First-principles data

rhombohedral TaV$_{2}$In in R-3m, #166 was studied in r²SCAN, where its magnetic moment equals 0.02 μB/atom.
tetragonal Ba$_{2}$VO$_{4}$ in I4/mmm, #139 was studied in r²SCAN, where its volumetric mass density equals 6.11 g cm⁻³, its decomposition energy (negative if stable) equals 29 meV atom⁻¹ and its cohesive energy of the solid equals 5.83 eV per atom.
monoclinic BiAlTe$_{2}$ in P2$_{1}$/m, #11 (non-spin-polarized) was studied in r2SCAN+rVV10, where its volumetric mass density equals 5.58 g cm⁻³, its cohesive energy of the solid equals 3.10 eV per atom and its DOS at E$_{F}$ equals 0.025 per eV per atom.
hexagonal VRuAs in P-62m, #189 was studied in r²SCAN, where its modulus of rigidity (G) equals 95 GPa and its elastic modulus (E) equals 245 GPa.
cubic Co$_{2}$P in Fm-3m, #225 was studied in r²SCAN, where its magnetic moment equals 0.00 μB/atom.
triclinic MgSO$_{3}$·5H$_{2}$O in P1, #1 was studied in r2SCAN+rVV10, where its E$_{f}$ equals -1.31 eV per atom.
Within r2SCAN+rVV10, tetragonal KGaSe$_{2}$(211) in I-4m2, #119 is found to have a surface energy per unit area of 0.47 J m⁻².
Within DFT (HSE06), tetragonal LiCuMnGeO$_{4}$ in I-4, #82 (start: HSE06) is found to have an energy gap E$_{g}$ of the HSE06 starting point for one-shot GW of 1.81 eV.
Within r²SCAN, monoclinic MnAu$_{6}$Zn in C2/m, #12 is found to have a volumetric mass density of 16.09 g cm⁻³, a decomposition energy (negative if stable) of 14 meV atom⁻¹, a cohesive energy of the solid of 3.33 eV per atom and a DOS at E$_{F}$ of 0.28 per eV per atom.
tetragonal Zr$_{5}$Os$_{3}$C in P4/mmm, #123 was studied in the RPA on formation and cohesion (on r2SCAN's orbitals) (remark: from hcp Zr), where its formation energy E$_{f}$ at the RPA level equals -0.58 eV per atom.
Zn7Be5Si6O24 in P1 was studied in HSE, where its volume equals 10.8 Å³/atom.
trigonal SrCa$_{2}$In$_{2}$N$_{4}$ in P-3m1, #164 was studied in r²SCAN, where its magnetic moment equals 0.00 μB/atom.
Within r²SCAN, tetragonal LiAgAt$_{2}$ in P-42$_{1}$m, #113 is found to have an E$_{f}$ of -0.64 eV per atom.
orthorhombic CoFeSe$_{3}$ in Pca2$_{1}$, #29 was studied in r2SCAN+rVV10, where its theoretical smallest direct gap equals 0.65 eV.
hexagonal Ba$_{4}$CoFeN$_{4}$ in P6$_{3}$/m, #176 was studied in r²SCAN, where its volume equals 23.2 Å³/atom.
Mn22GaB6 in Fm-3m was studied in r²SCAN, where its volume equals 11.1 Å³/atom.
Within r2SCAN+rVV10, IrZn2Sb in Cm is found to have a volumetric mass density of 10.76 g cm⁻³, a decomposition energy (negative if stable) of 59 meV atom⁻¹, a cohesive energy of the solid of 3.70 eV per atom and a DOS at E$_{F}$ of 0.28 per eV per atom.
tetragonal Ti$_{3}$C in P4$_{2}$/mnm, #136 was studied in r²SCAN, where its E$_{f}$ equals -0.48 eV per atom.
orthorhombic NdTiTe$_{3}$ in Cmcm, #63 was studied in HSE06+D3, where its volume equals 27.2 Å³/atom.
tetragonal Hg$_{3}$BeSe$_{4}$ in I-42m, #121 was studied in r2SCAN+rVV10, where its volume equals 25.3 Å³/atom.
Within r²SCAN, trigonal ScRh$_{3}$O$_{6}$ in P-3m1, #164 is found to have a theoretical electronic band gap of 0.00 eV.
Within GGA-PBEsol, orthorhombic NbCoPd$_{4}$ in Amm2, #38 is found to have a magnetic moment of 0.00 μB/atom.
Cd3Cr9S16 in P63mc was studied in r²SCAN, where its maximum on-site magnetic moment equals 2.98 μB, its volume magnetization μ$_{0M}$ equals 0.00 T, its absolute value of the spin polarization at E$_{F}$ equals 0.00 % and its energy of the lowest non-ferromagnetic order relative to the ferromagnetic state equals -36.3 meV per magnetic atom.
trigonal AuIn$_{2}$Bi in P-3m1, #164 was studied in r2SCAN+rVV10, where its volumetric mass density equals 10.09 g cm⁻³, its decomposition energy (negative if stable) equals 43 meV atom⁻¹, its cohesive energy of the solid equals 3.09 eV per atom and its DOS at E$_{F}$ equals 0.38 per eV per atom.